First-principles data

r2SCAN with semicore states run on a-In-Ga-O (cation ratio In:Ga = 3:1), Ga atom (bonded to 5 O at 1.91 to 2.14 Å), quenched structure 4, no defects (remark: such values missed their lab check; a learned potential made the glass) finished: nuclear quadrupole coupling constant C_Q of ⁷¹Ga = 25.4 MHz
HSE06 ΔSCF run on SiO2/Si(001) stack (structure 2), Si atom (bonded to 4 Si at 2.33 to 2.35 Å; 3.1 Å from the defect's centre; 6.5 Å into the Si from the interface) at interstitial H (charge +1; 7.3 Å into the Si from the interface) in a stack (remark: atoms' shifts narrowly missed their lab check; one small model of the interface; the frozen core made Si's shifts 12% too large in test molecules) finished: BE(Si 2p) − mean BE(Si 2p inside defect-free Si) = 0.37 eV
DFT (r2SCAN) run on N on O's site in a stack of monoclinic HfO2(010) between Pt(111) electrodes, 1.3 Å from the electrode's outer plane at interface 1, at a site bonded to 2 Hf + 1 Pt, 9.4×10¹³ per cm² (remark: one site in one model; the defect moves or rebonds away from this site; not checked against measurements) finished: formation energy with the electron reservoir at the electrode Fermi level and N2 and O2 molecules as the atomic reservoirs = 2.95 eV
r2SCAN+rVV10 run on Sr/Zr co-substituted wurtzite AlN with cation-site fractions of 4.17% Sr and 4.17% Zr, zero stress, one Al44Sr2Zr2N48 special quasirandom structure (SQS) (remark: this method missed its lab check) finished: electromechanical coupling coefficient k_t² = 8.1 %
r2SCAN+rVV10 run on a free-standing (0001) film of 8 cation layers cut from α (corundum, R-3c) Al2O3, indexed on a 4.8 × 4.8 × 13.0 Å cell, with 1 HCl taken up on each face per 20 Å² cell (remark: the same calculation in HSE06 missed its lab check; sensitive to the arrangement of H; the k-mesh can miss a band edge) finished: ionization energy from the bulk VBM averaged over both surfaces = 9.33 eV
r2SCAN+rVV10 run on m-ZrO2(-111) with 4.5 bridging OH nm⁻², after F substitution of 3.0 OH nm⁻², lateral cell area of 1.33 nm² (remark: from a provisional projection) finished: bond-averaged F-Zr ICOHP for added F atoms with Zr coordination number 1 = -4.48 eV, average F–Zr ICOBI of added F atoms coordinated to 1 Zr = 0.52
r2SCAN ΔSCF on r2SCAN+rVV10 geometries run on β-Si3N4(0001) with 6.0 NH2 and 6.0 NH per nm², N atom (in BCl2H5HfN3; bonded to 2 H, B and Hf) of the adsorbed product of the step Hf-N-H* + BCl3 → Hf-N-BCl2* + HCl (earlier: HfCl4 binds at N-H and loses Cl as HCl, then NH3 replaces the grafted group's Cl with NH2, releasing HCl (three times)), coverage 0.67 per nm² (remark: its lab check passed, but had no case like this; the product may have lower forms) finished: N 1s BE (vs. E_vac of the adsorbate-free surface, one-point calibration to experiment) = 402.46 eV, binding energy offset of the nitrogen 1s photoemission peak from the substrate's own peak = 2.04 eV, initial-state part of BE(N 1s) − BE(substrate N 1s) = 1.00 eV, final-state component of the N 1s CLS (referenced to the substrate line) = 1.04 eV
r2SCAN molecular dynamics run on Cl-terminated Si(100)-(2×1) (one Cl per dimer atom), one impact of a neutral 50 eV Ar atom, incident at 75° from the normal, on a line that passes 1.52 Å from Cl 1.9 Å above the top and 0.90 Å from Cl 1.9 Å above the top, slab at 0 K, depths below the host's highest atom, negative above it (remark: one trajectory, not a mean) finished: depth coordinate of the projectile at time 119.5 fs = -5.58 angstrom